crystal & space group & system & method & work function [eV] & observed \\
\hline
Ni-Cu compound Ni2Cu3 & - & (001) film, t_film ≈ 12 Å, surface ∥ parent {110}_cubic & PBEsol & 4.81 & - \\
(100) alpha-Si2W surface & - & slab thickness = 6.5 Å & PBE & 4.94 & Si2W (I4/mmm): work function 4.7 eV (300 K) \\
copper indium aluminum oxide Cu3In2AlO6 & - & (100) film, thickness t ≈ 14 Å (ordered-cell indices), S substitution at the outermost O sites & PBEsol & 4.89 & - \\
(0001) 2H-Ag surface & - & slab thickness = 11.8 Å & r2SCAN+D3(BJ) & 4.48 & Ag (fcc, Fm-3m): work function 4.26 eV \\
zirconium titanium nitride ZrTi2N3 & Immm, no. 71 & (010) facet, slab thickness = 6.5 Å & r2SCAN & 2.51 & - \\
niobium tungsten sulfide NbWS4 & Cm, no. 8 & sheet, 1L nanosheet & rSCAN & 6.10 & - \\
(100) CoGeNiSi surface & P21, no. 4 & slab thickness = 4.6 Å & PBE & 4.69 & - \\
Zr2Se3Te & Cm & sheet, 2 layers & LDA & 5.30 & - \\
Li-Au-Ga compound Li2AuGa & F-43m, no. 216 & (110) facet, slab thickness = 4.4 Å & r2SCAN+SOC & 3.16 & - \\
In-Sn compound In3Sn & Cm, no. 8 & (010) facet, slab thickness = 11.0 Å & r2SCAN+D3(BJ)+SOC & 4.01 & - \\
copper titanium germanide CuTiGe & Cmcm, no. 63 & (100) facet, slab thickness = 7.5 Å & PBE & 4.07 & - \\
tantalum silicide TaSi2 & I4/mmm, no. 139 & (001) facet, slab thickness = 4.1 Å & PBE & 4.49 & TaSi2 (P6222): work function 4.71 eV (298 K) \\
(100) CGe2Si3 surface & I-4m2, no. 119 & slab thickness = 5.4 Å & PBEsol & 4.98 & - \\
Ti-Ta-Ru-Co compound TiTaRuCo & P4mm, no. 99 & (110) facet, slab thickness = 8.7 Å & PBE & 4.44 & - \\
ZrNbCN & R3m & (11-20) surface, 6.4 Å film & PBEsol & 3.50 & - \\
(010) ordered TaAs0.5P0.5 surface & Imm2, no. 44 & slab thickness = 8.5 Å & PBEsol & 4.77 & - \\